Fe₂MnAg₆O₆ in No. 15
functional: r2SCAN
theoretical band gap on the k-point mesh, which may exceed the true gap (0 if below 0.1 eV): 0.39 eV

Co₃Tm₂B₆ in No. 65
functional: PBE
remark: 4f levels left out
theoretical band gap on the k-point mesh, which may exceed the true gap (0 if below 0.1 eV): 0.00 eV

CsSc2CrF10 in Pmma
functional: r2SCAN
theoretical band gap on the k-point mesh, which may exceed the true gap (0 if below 0.1 eV): 2.62 eV

Ni₃K₂O₄ in No. 15
functional: r2SCAN
theoretical band gap on the k-point mesh, which may exceed the true gap (0 if below 0.1 eV): 1.21 eV